DFT results

compound, symmetry, system, expt., method, computed band gap [eV]
magnesium zinc oxide MgZnO2, Pmmn, (100)-plane biaxial strain: +3%, Mg0.5Zn0.5O (alloy): band gap 4.5 eV (film), MN12-SX, 4.10
Ti-Pd compound Ti3Pd5, P4/mmm, (110)-plane biaxial strain: +1.6%, -, HSE12s, 0.00
strontium cadmium bismuth fluoride SrCdBiF, P4/nmm, uniaxial strain ε = -1% along [110], -, DFT-HSE06, 0.89
SrSn3Te3Se, Amm2, -, -, HISS, 0.52